| formula | space group | case | method | remark | result | measured |
|---|---|---|---|---|---|---|
| Nb3Ag2 (110) | I4/mmm | thickness t = 7.1 Å | r2SCAN+D3(BJ) | - | electron work function 4.47 eV | - |
| La2Sn2O7 | Fd-3m | K substituting for La, 1 in 8 | PBEsol | doubtful: the moment doesn't fit the electron count, so bands are partly filled on this k-mesh | calculated largest gap near EF 2.718 eV; calculated HOMO-LUMO gap 0.000 eV | undoped La2Sn2O7 (pyrochlore, Fd-3m): band gap = 4.3 eV |
| BaAl2Te4 | P4/nbm | - | WC | doubtful: it includes the strain energy of another functional's geometry | formation energy -0.90 eV atom⁻¹ | - |
| Be3HgTe3S | R3m | - | r2SCAN | - | incompressibility 58 GPa | - |
| RaCd2P2 | I4/mmm | - | PBEsol | - | calculated HOMO-LUMO gap 0.113 eV | - |
| YbZn11 | I4_1/amd | Cd replacing Zn (CdZn) (site 1 of 3), 1 out of 22 | MACE-MPA-0 (machine-learned potential) | - | substitution energy 0.07 eV | - |
| Ir | - | Er substitutional, sublattice concentration 1/27 | r2SCAN+SOC | doubtful | net spin magnetization integrated over the cell 2.72 μB | - |
| trigonal silver fulminate (AgNCO) | R-3 | Cu replacing Ag (CuAg), 1 out of 6 | HSE06 | - | calculated largest gap near EF 3.979 eV; calculated HOMO-LUMO gap 3.979 eV | - |
| RbCuMnTeS | C222_1 | - | PBEsol | not the ground state | V/N 24.6 Å3/atom | - |
| ScFeZn4 | F-43m | neutral Zn on the Fe site (ZnFe), 24-atom supercell, referenced to the pure elements | PBEsol | - | energy of formation -0.08 eV | - |
| MgZnSnO4 | Cm | neutral missing Mg atom (VMg) (6-fold site), cell size N_atoms = 28 | HSE06 | - | calculated HOMO-LUMO gap 0.000 eV; net spin magnetization integrated over the cell 2 μB; maximum spin magnetic moment on a single atom 0.749 μB | - |
| MoRuNi (010) | P2_1/m | thickness t = 10.6 Å | BEEF-vdW | - | electron work function 4.97 eV | - |
| HfCoSi (100) | P4/nmm | thickness t = 11.1 Å | r2SCAN | - | surface energy per unit area 2.63 J m-2 | - |
| Sc3C | R-3m | neutral missing Sc atom (VSc) (3-fold site), 36-site supercell, μ_Sc at the Sc-rich limit | vdW-DF2 | doubtful: it includes the strain energy of another functional's geometry | energy of formation 3.17 eV | - |
| TaS2H | R3m | 2D sheet, 1 layer thick | HSE12 | - | IP 7.35 eV | - |
| SnGe3 | Cm | In replacing Ge (InGe) (site 10 of 12), 1 out of 36 | r2SCAN | - | substitution energy 0.17 eV | - |
| Hf5N4 (001) | I4/m | thickness t = 9.1 Å | r2SCAN | - | surface energy per unit area 1.66 J m-2 | - |
| Hf3NbC2Si2 (11-20) | P3m1 | thickness t = 4.8 Å | PBEsol | - | surface energy per unit area 2.51 J m-2 | - |
| Nb4Ir5Zn | P4/mmm | - | r2SCAN+SOC | - | near-Fermi-level density of states (DOS, window half-width ≈ 0.2 eV) 0.786 states/eV per atom | - |
| Pd3In (100) | Pmmn | thickness t = 9.2 Å | r2SCAN | - | near-Fermi-level density of states (DOS, window half-width ≈ 0.2 eV) 0.453 states/eV per atom | - |
| ScPO3 | R3m | - | PBEsol | - | calculated bandgap energy 3.69 eV | - |
| RuPdGa2 (110) | P4/mmm | thickness t = 6.5 Å | PBEsol | - | electron work function 4.84 eV | - |
| Rb2Ag4S3 | C2/m | As replacing S (AsS) (site 2 of 3), 1 out of 12 | r2SCAN | - | unit-cell parameter a 18.19 Å; unit-cell parameter b 4.300 Å; lattice parameter c 12.00 Å; mean dopant-site bond length (CN = 3) 2.562 Å; relative change in mean atomic volume 1.262 % | - |
| CaCuO2 | Cmcm | - | PBEsol+DMFT | - | largest long-lived d-shell local moment in the paramagnetic state 0.794 μB; largest instantaneous d-electron local moment 0.921 μB | - |